Simulation summary

Rh2Pt2Cu3 in C2/m, on the lattice of Co2Pt2Cu3; r2SCAN; average nearest-neighbor distance: 2.548 Å; ⟨d_NN⟩ (Rh site, 12-fold coordination): 2.629 Å
AuSbSn in R-3m, cell parameters taken from CuSbSn; PBEsol; average nearest-neighbor distance: 2.772 Å; ⟨d_NN⟩ (Au site, 8-fold coordination): 2.794 Å
Ni2PtCo3 in P2/m, uniaxially strained by +2.25% along [010], zero transverse strain; PBEsol; average nearest-neighbor distance: 2.450 Å; shortest bond length from Co to its first coordination sphere: 2.404 Å; distance from Co to its farthest first-shell neighbor: 2.601 Å
CoHf5 in Cmmm, cell parameters taken from Nb5Co; r2SCAN; average nearest-neighbor distance: 2.669 Å; ⟨d_NN⟩ (Hf site, 14-fold coordination): 2.996 Å
Au2Ba in P6/mmm, cell parameters taken from BaGe2; r2SCAN; average nearest-neighbor distance: 2.912 Å; ⟨d_NN⟩ (Au site, 3-fold coordination): 2.588 Å
Zn2CdMgO4 in R3m, uniaxially strained by +2% along [0001], zero transverse strain; r2SCAN; average nearest-neighbor distance: 2.002 Å; shortest bond length from Mg to its first coordination sphere: 1.982 Å; distance from Mg to its farthest first-shell neighbor: 2.002 Å
Al4Ni5W in P4/mmm, (001) biaxial strain, ε_∥ = +3%, ε_⊥ = 0; r2SCAN; average nearest-neighbor distance: 2.528 Å; shortest bond length from W to its first coordination sphere: 2.668 Å; distance from W to its farthest first-shell neighbor: 2.881 Å
PtPdGe2S6 in Cm, cell parameters taken from PdPtSi2S6; r2SCAN+rVV10; average nearest-neighbor distance: 2.247 Å; ⟨d_NN⟩ (Ge site, 4-fold coordination): 2.228 Å